* AlCoInNi [I4/mmm, #139]: r2SCAN (remark: doubtful: it includes the strain energy of another functional's geometry) energy of mixing from CoNiIn2 and CoNiAl2 in the P4/mmm structure 78.70 meV/atom